First-principles data

| Compound | System | Theory | Remark | Result |
|---|---|---|---|---|
| monoclinic HfO2(001) (aminated, bridging NH2: 3.8 nm⁻², bridging OH: 3.8 nm⁻²) | reaction C4H9S* → C4H8 + S* + H* at a full inhibitor layer of butanethiol (bound by BuSH + NH2* → C4H9S* + NH3; 3.8 per nm²), 1.06 nm² cell | r2SCAN+rVV10 | other bonds change too; the slab has a lower form | d_TS(H–O) of the bond formed in the reaction 1.26 angstrom; S–C separation at the saddle point for the bond that breaks 2.41 angstrom; C–H separation at the saddle point for the bond that breaks 1.42 angstrom; minimum possible magnitude of the transition state's imaginary frequency 1370 cm-1 |
| amorphous Ta2O5 with 4.7 OH per nm², carrying the product of O-H* + Ru(EtCp)(dmpd) → O-Ru(EtCp)* + Hdmpd | reaction Ru(EtCp)* + H2 → RuH(EtCp)* + H* (with that H on an atom that held the fragment), 1.27 nm² cell | r2SCAN+rVV10 | one patch of a glass that a learned potential made; the precursor's own reaction is doubtful; the slab has a lower form | d_TS(H–O) of the bond formed in the reaction 1.15 angstrom; d_TS(Ru–H) of the bond formed in the reaction 1.76 angstrom; H-H separation in the transition state, bond broken in the reaction 1.18 angstrom; minimum possible magnitude of the transition state's imaginary frequency 599 cm-1; ΔZPE‡ relative to the separated reactants 0.08 eV |
| amorphous SiO2 with 4.1 OH/nm² | reaction C2F3O2* + H2 → CF3COOH + H* at a full inhibitor layer of CF3COOH (bound by CF3COOH + OH* → C2O2F3* + H2O; 3.4 per nm²), 1.45 nm² cell | r2SCAN+rVV10 | one patch of a glass that a learned potential made; the slab has a lower form | d_TS(H–O) of the bond formed in the reaction 1.21 angstrom; d_TS(H–Si) of the bond formed in the reaction 1.65 angstrom; H-H separation in the transition state, bond broken in the reaction 0.99 angstrom; O–Si separation at the saddle point for the bond that breaks 1.85 angstrom; minimum possible magnitude of the transition state's imaginary frequency 734 cm-1; ΔZPE‡ relative to the separated reactants 0.15 eV |
| amorphous WO3 surface bearing 4.1 OH groups per square nanometer, a model of the native oxide on W metal | reaction C6H11O* + H* → C6H12O at a full inhibitor layer of 3-hexyne (bound by hexyne + H* → C6H11*; 2.7 per nm²), 1.46 nm² cell | r2SCAN+rVV10 | one patch of a glass that a learned potential made | d_TS(H–O) of the bond formed in the reaction 1.28 angstrom; O–H separation at the saddle point for the bond that breaks 1.23 angstrom; O–W separation at the saddle point for the bond that breaks 2.26 angstrom; minimum possible magnitude of the transition state's imaginary frequency 1184 cm-1; zero-point energy correction to the activation energy -0.13 eV |